Computed values

With r2SCAN on HSE06 geometries, we obtain for vanadium at an interstitial site in zinc-blende SiGe (an ordered alloy, charge 0, spin 1/2, about C3v symmetry, nucleus: V with 4 Si at 2.42 to 2.53 Å and 6 Ge at 2.78 to 2.85 Å, part of the defect and with the most spin) (remark: not checked against measurements; the ground state is unsure) a quadrupole coupling eQVzz/h of ⁵¹V of -1.59 MHz.